According to DFT (r2SCAN), La3InO6 (Cmc21) has a static dielectric constant of 17.7.